Simulation summary

At the mBEEF level, a substitutional Sb impurity at the Se site (Sb_{Se}) (site 6 of 6) in TiMo2Se6 [P3m1] (1 in 24) (remark: doubtful: it includes the strain energy of another functional's geometry) shows a substitution energy of 1.96 eV.

At the DFT (PBEsol) level, a substitutional Na impurity at the Sr site (Na_{Sr}) (site 2 of 2) in Sr4RuGaO8 [Cmmm] (25% Na) (remark: not the ground state) shows a net spin moment of the cell of 2 μB and a largest spin moment on one atom of 1.059 μB.

At the HSE06 hybrid DFT level, a neutral vacant O site (Va_{O}) (site 1 of 2) in ZnCr2SnO6 [R3] (40-atom cell) shows a mean outward shift of the defect site's first shell of neighbours of -0.013 Å and a largest shift of a host atom of 0.300 Å.

At the r2SCAN+SOC level, a neutral vacant Ca site (Va_{Ca}) in Ca2Cu4GaSi3 [P-4m2] (30-atom cell) shows a density of states within about 0.4 eV of the Fermi level of 0.402 states/eV per atom.

According to revPBE0, ramsdellite TiO2 [Pnma] has a median energy of the optical transitions of 8.512 eV.

At the DFT (PBEsol) level, Y2AuZn7 [C222] (remark: doubtful: it relaxed to a cell whose proportions differ from the given one's by over 8%) shows a density of states within about 0.4 eV of the Fermi level of 0.530 states/eV per atom.

According to DFT (PBEsol), Ta2WMn [Pmma] has a volume of 15.3 Å³ per atom.

According to r2SCAN+SOC, a (100)-oriented surface of Hf2RuSi2 [P4/mbm] (15.6 Å film) has a calculated band gap of 0.00 eV.

According to rev-vdW-DF2, a sheet of GeI2 [P63mc] (4 layers) (remark: doubtful) has an ionization potential of 5.81 eV.

According to r2SCAN meta-GGA, a (001) film of Sr3Rh4Zn2 (about 8 Å thick (on the ordered crystal's own axes)) has a density of states within about 0.2 eV of the Fermi level of 0.922 states/eV per atom.

According to DFT (PBEsol), PuSb2 [Cmce] has a density of states within about 0.4 eV of the Fermi level of 2.368 states/eV per atom, a spin polarisation near the Fermi level of 80.48 % and a largest spin moment on one atom of 4.871 μB.

At the GW (G0W0 from r2SCAN) level, a neutral vacant O site (Va_{O}) (6-fold site) in a sheet of H2Cd2O3 (28-atom cell) shows a calculated widest gap near the Fermi level of 1.538 eV and a calculated gap between filled and empty levels of 1.538 eV.

According to HSE06 hybrid DFT, the (001) surface of RhAsTe [P213] (15.4 Å film) has an ionization potential of 5.21 eV.

At the r2SCAN meta-GGA level, a substitutional Fe impurity at the Ru site (Fe_{Ru}) (13-fold site) in Ti2Ta2NbRu5 [P4/mmm] (1 in 20) shows a density of states within about 0.4 eV of the Fermi level of 0.560 states/eV per atom, a spin polarisation near the Fermi level of 0.37 %, a net spin moment of the cell of 2.656 μB and a largest spin moment on one atom of 2.269 μB.

According to DFT (PBEsol), a substitutional S impurity at the O site (S_{O}) (next to 2 Cr, 1 Sc and 1 Zn) in ScZnCrO4 [Imma] (1 in 16) has a lattice constant a of 5.917 Å, a lattice constant b of 6.177 Å, a lattice constant c of 8.591 Å, a mean distance from the doped site to its 4 nearest neighbours of 2.320 Å and a change in volume per atom of 3.369 %.

According to TASK, a neutral vacant Zr site (Va_{Zr}) in Sr2ZrAlO6 [Fm-3m] (40-atom cell) has a density of states within about 0.4 eV of the Fermi level of 0.822 states/eV per atom.

At the N12 level, a substitutional Mo impurity at the Fe site (Mo_{Fe}) in Hf5FeSb2 [C2/c] (1 in 4) shows a substitution energy of 0.80 eV.

According to r2SCAN meta-GGA, a two-dimensional crystal of O3-CoO2 (2 layers) has a work function of 8.02 eV.

According to HISS, a two-dimensional crystal of CaSn2S5 [Pmmn] (2 layers) has an ionization potential of 7.43 eV.

According to rev-vdW-DF2, W6SeS3 [Amm2] has a density of states within about 0.4 eV of the Fermi level of 0.740 states/eV per atom.

At the HSE06 hybrid DFT level, a (100)-oriented surface of SrCrMn2F8 [Cmmm] (10.5 Å film) (remark: not the ground state) shows a surface energy of 0.37 J/m².

At the DFT (PBEsol) level, a neutral H interstitial in RbTl3I4 [Cmmm] (32-atom cell, from the pure elements) shows a formation energy of 1.96 eV.

According to r2SCAN meta-GGA, a (110)-oriented surface of BaCaZnIn [F-43m] (5.5 Å film) has a work function of 2.49 eV.

According to SevenNet-l3i5 (machine-learned potential), Nb2Ti3C5 [C2/m] has a shear modulus (Hill average) of 174.3 GPa, a Young's modulus (Hill average) of 430.4 GPa, a Poisson's ratio (Hill average) of 0.234, a longitudinal speed of sound in a polycrystal of 9.133 km/s, a transverse speed of sound in a polycrystal of 5.378 km/s and an elastic Debye temperature of 804.5 K.

According to r2SCAN+rVV10+SOC, AgCu2Al2 [P4/mbm] (remark: doubtful: it includes the strain energy of another functional's geometry) has a formation energy of -0.09 eV per atom.

According to MGGAC, a (101)-oriented surface of CsRu2As2 [I4/mmm] (11.6 Å film) has a work function of 4.01 eV.

According to MACE-MPA-0 (machine-learned potential), Ta2NbW13 [Amm2] has a formation energy of -0.06 eV per atom.

At the r2SCAN meta-GGA level, a (11-20)-oriented surface of Cu2AsCl [P3m1] (5.0 Å film) shows an ionization potential of 4.94 eV.

At the GAM level, a (110)-oriented surface of MnFe3 [P4/mmm] (7.8 Å film) shows a net magnetic moment of 2.85 μB per atom.

At the HISS level, a (010)-oriented surface of Na3H2I [Immm] (9.4 Å film) shows an electron affinity of 0.98 eV.

According to DFT (PBEsol), a substitutional Cd impurity at the Pd site (Cd_{Pd}) (site 2 of 3) in SrPd12 [Immm] (1 in 24) (remark: doubtful: it relaxed to a cell whose proportions differ from the given one's by over 8%) has a density of states within about 0.4 eV of the Fermi level of 1.215 states/eV per atom.

At the DFT (PBEsol) level, a neutral Sr-on-Ba antisite in BaSrZnAs2 [Cmc21] (30-atom cell, from the pure elements) shows a formation energy of 0.12 eV.